First-principles data

At the DD-r2SCAN level, an O vacancy neighboring N incorporated on the O sublattice in argutite (GeO2) (in its lowest form at each charge) (remark: not checked against measurements) shows a charge-state transition level (+1/+2) referenced to the VBM of 2.00 eV, a shift per unit pressure of the (+2/+1) defect level measured from the valence band edge, E_T − E_V of -6 meV/GPa and a pressure coefficient of the depth of the (+2/+1) charge transition level below the conduction band edge of 59 meV/GPa.
According to harmonic transition-state theory on RPBE//rev-vdW-DF2, Al(CH2CHCH2)(C2H5)2(ads) → Al(C2H5)2(ads) + CH2CHCH2(ads) on mixed-terminated (Al/Rh) RhAl(110) has a log10(k_f/s⁻¹) at 200 °C of 10.5, a log10(k_f/s⁻¹) at 300 °C of 11.0, a log10(k_f/s⁻¹) at 400 °C of 11.3, a common logarithm of the rate constant of the back reaction in s⁻¹ per site, at 300 °C and unit coverages of 5.3 and a log10 of the reaction probability per incident gas molecule at 300 °C of -4.2.